Calculated properties

Compound, Symmetry, Method, Remark, Result
PdTeO3, C2/m, r2SCAN+rVV10, -, V/N 13.4 Å^3/atom
CuAu4, I4/mmm, vdW-DF3-opt1, doubtful, DOS within ~0.4 eV of EF 0.265 states/eV per atom